DFT results

PBEsol run on Sc6Sn2O (space group P-3m1) finished: cell volume per atom = 19.2 Å³/atom